Calculated properties

Crystal, Space group, Theory, Electron mass (along a) [m_e], Electron mass (at 5° from the normal to the ac plane) [m_e]
C10H9ClN4OS, P-1, r2SCAN+rVV10, 7.8, 17